KTl (P-6) | DFT (r2SCAN) | volumetric mass density 4.78 g/cc | E_hull (compound itself excluded from the hull) 44 meV atom⁻¹ | crystal binding energy relative to isolated atoms 1.61 eV/atom | N(E_F) 0.30 per eV per atom